We ran r²SCAN on Y solute in HfB$_2$ (#191) (chemical potentials bounded by the elemental phases or spontaneous vacancy formation, competing compounds not considered) (remark: this method missed its lab check; may not be converged with the cell's size; this route is in doubt) and found that its activation energy for Hf-vacancy-mediated diffusion at equilibrium under Hf-rich conditions, referenced to the most stable site is 11.33 eV and its activation energy for Hf-vacancy-mediated diffusion at equilibrium under B-rich conditions, referenced to the most stable site is 8.12 eV.